{"formula": "CoPdCl6", "sg": "R-3", "xc": "r2SCAN+U", "calculated electronic band gap [eV]": 0.98}
{"formula": "triclinic P4S6Br2", "sg": "No. 1", "xc": "r2SCAN+rVV10", "calculated electronic band gap [eV]": 2.26}
{"formula": "BaY2PdO5", "sg": "P4/mbm", "xc": "DFT-r2SCAN", "calculated electronic band gap [eV]": 2.52}
{"formula": "rhombohedral Cs2Mg(TeO3)2", "sg": "No. 166", "xc": "DD-r2SCANH with spin-orbit coupling", "calculated electronic band gap [eV]": 6.42}